Calculated properties

a free-standing (112) film of 8 cation layers cut from tetragonal (P42/nmc) ZrO2, indexed on a 3.6 × 3.6 × 5.2 Å cell, with 1 × (O replaced by 2 F) on each face per 37 Å² cell; r²SCAN+rVV10 (remark: not checked against measurements; it may have no barrier to the lower form; only metastable; the k-mesh can miss a band edge); depth of the bulk conduction band minimum below the mean vacuum level of the two faces 4.21 eV
freestanding (111)-oriented Hf₀.₅Zr₀.₅O₂ thin film 5 cation layers thick, cut from the ferroelectric orthorhombic Pca2_1 phase, polar direction c, Hf/Zr/Hf/Zr plane sequence, per 45 Å² cell the positive face gains 1 Cl⁻ and the negative face an equal number of H⁺; one-shot HSE06 on r²SCAN+rVV10 orbitals and geometries (remark: not checked against measurements; sensitive to the arrangement of H; the k-mesh can miss a band edge); electron affinity from the bulk CBM at the positive polar surface 2.84 eV; EA (bulk band edge, negative polar face) 1.41 eV
a free-standing (010) film of 6 cation layers cut from monoclinic (P21/c) HfO2, with 1 HCl taken up on each face per 26 Å² cell; r²SCAN+rVV10 (remark: not checked against measurements; sensitive to the arrangement of H; the k-mesh can miss a band edge); depth of the bulk conduction band minimum below the mean vacuum level of the two faces 3.80 eV